Calculated properties

Si(100)-2×1:H, with a single H on every dimer atom, tricarbonyl(1,3-cyclohexadiene)ruthenium adsorbed, 1.18 nm² surface unit cell by transition-state theory on HSE06-D3(BJ)//r²SCAN+rVV10 (remark: not checked against measurements) -> log10(k_des/s⁻¹) for molecular desorption at 150 °C 11.8, log10(k_des/s⁻¹) for molecular desorption at 250 °C 12.9
amorphous Al2O3 with 7.2 OH per nm², bis(ethylcyclopentadienyl)ruthenium adsorbed on a full inhibitor layer of butylphosphonic acid (bound by BuPO3H2 + OH* → PC4H10O3* + H2O; 5.4 per nm²), 1.11 nm² cell by HSE06-D3(BJ)//r²SCAN+rVV10 (remark: not checked against measurements; one patch of a glass that a learned potential made; the reference layer relaxed to a lower form; the slab has a lower form) -> molecular ΔE_ads (negative for binding) -0.74 eV
isolated Ar⁰–V⁰ atom pair, lowest unrestricted SCF solution located by scalar-relativistic Hartree-Fock (remark: unlike r2SCAN's) -> twice the total spin projection (2S_z) at 2.6 Å 3, twice the total spin projection (2S_z) at 2.8 Å 3
clean (0001) surface of ruthenium, reaction HfCp(NMe2)3 → C11H22HfN3* + H* (by C-H scission; HfCp(NMe2)3 = (cyclopentadienyl)tris(dimethylamido)hafnium) at a full inhibitor layer of pyridine (bound by pyridine → pyridine*; 2.5 per nm²), less one molecule per cell,, 1.57 nm² surface unit cell by rev-vdW-DF2//r²SCAN+rVV10 (remark: not checked against measurements) -> apparent activation energy relative to the separated reactants -1.02 eV, ETS − EIS, with the adsorbed state as initial state (IS) 0.63 eV, shift of the transition-state energy by the inhibitor, inhibited less uninhibited surface, each at its best site 1.32 eV, ΔEr for forming the adsorbed products from the non-interacting reactants -1.81 eV
gas-phase reaction WO2F2 → WO2F + F by ωB97M(2)//PBE0-D3(BJ) -> molar enthalpy of reaction at 298 K 579.2 kJ mol⁻¹
clean (2×1)-reconstructed Si₀.₅Ge₀.₅(001) under −2.0% epitaxial strain, matched to Si, reaction SiH4(g) → SiH3* + H* (dissociative adsorption; SiH3 goes to the Si atom and H to the Ge atom) at the two atoms of one dimer (bare Si and bare Ge), surface cell area 2.36 nm² by transition-state theory on rev-vdW-DF2//r²SCAN+rVV10 (remark: r2SCAN+rVV10 missed its lab check on barriers; one random arrangement of the alloy) -> log₁₀ of the rate of crossing the barrier from the gas, per free site, in s⁻¹, at p = 1 Torr and T = 400 °C 0.4, log₁₀ of the rate of crossing the barrier from the gas, per free site, in s⁻¹, at p = 1 Torr and T = 600 °C 1.1, log₁₀ of the rate of crossing the barrier from the gas, per free site, in s⁻¹, at p = 1 Torr and T = 800 °C 1.5, log₁₀ of the rate of crossing the barrier from the gas, per free site, in s⁻¹, at p = 1 Torr and T = 1000 °C 1.9, log10[k(400 °C)/s⁻¹], starting from the adsorbed state 7.9, log10[k(600 °C)/s⁻¹], starting from the adsorbed state 8.8
amorphous HfO₂ with 6.7×10¹⁴ OH/cm², reaction O-H* + Ru(tmm)(CO)3 → O-Ru(CO)3(tmm·H)* (Ru(tmm)(CO)3 = tricarbonyl(trimethylenemethane)ruthenium) at a full inhibitor layer of bis(dimethylamino)dimethylsilane (bound by SiMe2(NMe2)2 + H* → SiC4H12N* + C2H7N; 1.7 per nm²), less one molecule per cell,, 1.19 nm² surface unit cell by r²SCAN+rVV10 (remark: one patch of a glass that a learned potential made) -> TS bond length of the reacting H–C pair 1.22 angstrom, TS bond length of the reacting Ru–O pair 3.16 angstrom, TS bond length of the reacting O–H pair 1.60 angstrom, TS bond length of the reacting Ru–C pair 2.47 angstrom
SiMe4 adsorbed on bare amorphous InGaZnO4, molecularly adsorbed at 0.86 per nm² by r²SCAN+rVV10 (remark: one small patch, and a learned potential made the glass) -> surface distortion energy 0.09 eV, distortion energy of the adsorbate, E_dist,ads 0.10 eV, interaction energy between the distorted adsorbate and distorted surface -1.04 eV, nonlocal dispersion contribution to the adsorption energy -0.34 eV